| crystal | symmetry | case | method | remark | substitution energy [eV] |
|---|---|---|---|---|---|
| In4AlN5 | I-4m2 | C substituting for N (site 3 of 3), 1 in 25 | hybrid DFT (HSE06) | doubtful: it includes the strain energy of another functional's geometry | 3.7 |